Computed values

With DFT-r2SCAN, we obtain for YAgSe₂ [P4̄2₁m, tetragonal] a cell volume per atom of 24.6 A^3/atom.